When PaIr<sub>3</sub>B<sub>2</sub> (protactinium iridium boride) (space group C2/m, monoclinic) is calculated with r2SCAN, the net magnetization is 0.00 μB per atom.
When SrCa<sub>7</sub>O<sub>8</sub> (strontium calcium oxide) (space group Fm-3m, cubic) is calculated with evGW0, the calculated VBM–CBM gap is 6.65 eV.
When the (012) face of PbTi<sub>2</sub>SnO<sub>6</sub> (lead titanium tin oxide) (space group P-1, triclinic) is calculated with r2SCAN+rVV10, the surface energy is 0.59 J/m^2.
When LaHSe (space group P6<sub>3</sub>/mmc, hexagonal) is calculated with r2SCAN, the crystallographic density D<sub>x</sub> is 6.12 g/cm^3, the ΔE vs. competing phases is -101 meV/atom and the cohesion energy is 4.69 eV per atom.